Calculated properties

compound; space group; case; functional; computed EP at the smallest direct gap [eV]
PbBi2MgTi2O9; #158; gap: HSE06, wavelength: 450, thickness: 500; r2SCAN meta-GGA; 0.01